First-principles data

A random solid solution of PdTe₀.₂₅Bi₀.₇₅ [P6₃/mmc] was studied in DFT-r2SCAN, where its mean nearest-neighbour Pd–Te distance equals 2.80 Å and its mean nearest-neighbour Pd–Bi distance equals 2.86 Å. The C_Al-Hf_Al associate in alpha-alumina was studied in DFT-r2SCAN (remark: C_Al–Hf_Al(0) has rearranged away from the named sites), where its metastable (0/1+) charge transition level above the VBM equals 3.38 eV and its metastable (1−/0) charge transition level above the VBM equals 4.93 eV. Within r²SCAN with HSE06 band edges, the point defect In_Ga in zinc blende gallium arsenide [F-43m] (growth conditions giving the lowest defect formation energy) is found to have a formation energy (EF = Eg/2) of 0.19 eV. Within DFT-r2SCAN, the (001) surface of LaCuNb2O7Br [P4/mmm] (ending in half a plane of CuBr over O) is found to have an outward displacement of the outermost Cu atoms relative to the slab centre of -0.66 Å and an outward displacement of the outermost Br atoms relative to the slab centre of 0.73 Å. The (010) surface of Ba2GdCl7 [P21/c] (ending in Cl over Gd, from the bulk band edges) was studied in r²SCAN+rVV10, where its electron affinity equals 3.76 eV. Within r²SCAN+rVV10, the (10-11) facet of calcium antimonide Ca₅Sb₃ [P6₃/mcm] (outermost layer half a layer of Ca, subsurface Sb) is found to have an electron work function of 3.26 eV. The point defect Seᵢ in sulvanite-type copper vanadium selenide was studied in r²SCAN with HSE06 band edges, where its zero-phonon line for hole capture in charge state -1 equals 1.13 eV, its Franck–Condon relaxation energy on hole trapping by the -1 charge state equals 0.08 eV, its luminescence band maximum for radiative capture of a hole by the defect with charge -1 equals 1.06 eV and its photoluminescence linewidth at 300 K for recombination of a valence-band hole with the defect in charge state -1 equals 0.15 eV. Within DFT-HSE06, the point defect V_F in 6H-rubidium magnesium fluoride (site multiplicity 6, Wyckoff letter h, frac. coords 0.52 0.04 0.25) (remark: further charges may be stable) is found to have a (0/1+) charge transition level above the VBM of 7.27 eV, a (0/1+) charge transition level below the CBM of 2.03 eV, a (1−/0) charge transition level above the VBM of 8.70 eV and a (1−/0) charge transition level below the CBM of 0.60 eV. Within DFT-HSE06, the (010) surface of CaHfS3 [Pnma] (ending in S over Hf, from the bulk band edges) is found to have an E_vac − E_VBM of 6.80 eV. The (001) facet of calcium tin oxide Ca₂Sn₃O₈ [C2/m] (outermost layer O, subsurface O and 2 Sn, from the bulk band edges) was studied in DFT-r2SCAN, where its E_vac − E_VBM equals 7.46 eV. Y migration by the vacancy mechanism in pyrochlore Y2Ti2O7 [Fd-3m] (charge: 3, path: the easiest) was studied in HSE06 on a learned potential's paths, where its diffusion barrier equals 2.14 eV. Within r²SCAN+rVV10 with HSE06 band edges, the point defect W_Nb in potassium copper niobium selenide KCu₂NbSe₄ [Ama2] is found to have a number of unpaired electrons (q = +1) of 0.00, a number of unpaired electrons (q = 0) of 1 and a number of unpaired electrons (q = -1) of 2. The (11-20) facet of scandium osmium germanide ScOsGe [P-62m] (outermost layer Os, subsurface 2 Sc) was studied in DFT-r2SCAN, where its electron work function equals 3.77 eV. The (100) facet of mercury zinc telluride HgZnTe₂ [Pmc2₁] (outermost layer ZnTe, subsurface HgTe and, on the other side, outermost layer HgTe, subsurface ZnTe) was studied in r²SCAN+rVV10, where its mean specific surface energy equals 0.29 J/m2 and its mean surface stress (fxx + fyy)/2 (tension positive) equals 0.3 N/m. Within PBE0, the Ga_Mg-Ga_Mg associate in periclase (magnesium oxide) is found to have a pair binding energy (positive if bound) for Ga_Mg (q = +1) + Ga_Mg (q = +1) ⇌ (Ga_Mg–Ga_Mg) (q = +2) of -0.43 eV, a pair binding energy (positive if bound) for Ga_Mg (q = -1) + Ga_Mg (q = +1) ⇌ (Ga_Mg–Ga_Mg) (q = 0) of 0.42 eV and a pair binding energy (positive if bound) for Ga_Mg (q = -1) + Ga_Mg (q = -1) ⇌ (Ga_Mg–Ga_Mg) (q = -2) of -0.12 eV. Within DFT-r2SCAN, a Ti₆CN₂(001) slab [P4₂/mnm] (outermost layer Ti₂N, subsurface Ti₂C) is found to have an electron work function of 3.07 eV. The (001) surface of Ag2CuFeF7 [C2/c] (ending in half a plane of F over F and F, from the bulk band edges) was studied in r²SCAN+U, where its E_vac − E_VBM equals 6.85 eV. The point defect Li_Pb in rock salt lead telluride [Fm-3m] (growth conditions giving the lowest defect formation energy) was studied in r²SCAN+rVV10 with HSE06 band edges, where its formation energy in the +1 charge state with the Fermi level at the valence band maximum equals 1.12 eV, its formation energy in the 0 charge state with the Fermi level at the valence band maximum equals 0.52 eV and its formation energy in the -1 charge state with the Fermi level at the valence band maximum equals 0.52 eV. Within DFT-r2SCAN, a K₂Zn₃Se₄O₁₂(100) slab [C2/c] (outermost layer K, subsurface Se, from the bulk band edges) is found to have an E_vac − E_VBM of 5.49 eV. Within DFT-r2SCAN, the (110) facet of calcium rhodium hydride Ca₄Rh₃H₁₂ [Im-3m] (outermost layer half a layer of H, subsurface 2 H and Ca₂Rh₂H₂ and, on the other side, outermost layer half a layer of H, subsurface Ca₂RhH₂) is found to have a mean specific surface energy of 0.89 J/m2 and a mean surface stress (fxx + fyy)/2 (tension positive) of 1.3 N/m. Within r²SCAN+rVV10 with HSE06 band edges, the point defect Zr_Cu in copper zirconium telluride Cu₂ZrTe₃ [C2/m] (4i site at (0.05, 0, 0.15)) (remark: further charges may be stable) is found to have a number of unpaired electrons (q = +1) of 2. Ba migration by the vacancy mechanism in Ba5Si8O21 [C2/c] (charge: 2, path: the easiest) was studied in r²SCAN on a learned potential's paths, where its diffusion barrier equals 1.46 eV. The C_O-Ge_Zr associate in monoclinic zirconia [P2₁/c] was studied in DFT-HSE06, where its metastable (2−/1−) charge transition level above the VBM equals 3.02 eV, its metastable (2−/1−) charge transition level below the CBM equals 2.19 eV, its metastable (3−/2−) charge transition level above the VBM equals 5.04 eV and its metastable (3−/2−) charge transition level below the CBM equals 0.17 eV. Within DFT-r2SCAN, the (100) surface of L10 CuAu [P4/mmm] (ending in half a plane of Au over Cu) is found to have an electron work function of 4.86 eV. Within DFT-HSE06, a BaTe₂O₆(010) slab [Cmcm] (outermost layer Ba, subsurface O and 4 O, from the bulk band edges) is found to have an E_vac − E_VBM of 3.87 eV. Within r²SCAN+U, the (51-1) facet of calcium manganese oxide Ca₅MnO₆ [C2/m] (outermost layer Ca₅MnO₆, subsurface Ca₅MnO₆) is found to have a site-projected magnetic moment of the outermost Mn atoms of 4.19 Bohr magnetons. Within DFT-r2SCAN, the (211) surface of NiHg4 [Im-3m] (ending in half a plane of Hg over NiHg2) is found to have an isotropic part of the surface stress tensor (positive for tension) of 0.6 N/m. Within DFT-r2SCAN, F on O's site next to Ge on Y's site in cubic Y2O3 [Ia-3] is found to have a pair binding energy (positive if bound) for F_O (q = +1) + Ge_Y (q = +1) ⇌ (F_O–Ge_Y) (q = +2) of 0.26 eV, a pair binding energy (positive if bound) for F_O (q = +1) + Ge_Y (q = -1) ⇌ (F_O–Ge_Y) (q = 0) of 0.99 eV, a pair binding energy (positive if bound) for F_O (q = 0) + Ge_Y (q = -1) ⇌ (F_O–Ge_Y) (q = -1) of 1.44 eV and a pair binding energy (positive if bound) for F_O (q = -1) + Ge_Y (q = -1) ⇌ (F_O–Ge_Y) (q = -2) of 1.51 eV. Within DFT-r2SCAN, the (001) facet of neodymium palladium silicide NdPd₂Si₂ [I4/mmm] (outermost layer Si, subsurface 2 Pd) is found to have an electron work function of 4.68 eV. The point defect Hᵢ in indium gallium antimonide InGa₂Sb₃ [Cc] was studied in r²SCAN+rVV10 with HSE06 band edges, where its (1−/1+) charge transition level above the VBM equals 0.41 eV and its (1−/1+) charge transition level below the CBM equals 0.24 eV. The (001) facet of magnesium platinum gold oxide MgPtAu₂O₄ [P2/m] (outermost layer 2 O, subsurface MgPt, from the bulk band edges) was studied in DFT-HSE06, where its E_vac − E_VBM equals 8.13 eV. Within r²SCAN+rVV10, the neutral point defect V_S in Te₂SO₇ [Pmn2₁] (S-rich limit) is found to have a formation energy before relaxation of 14.37 eV and a change in total magnetic moment of 2 Bohr magnetons.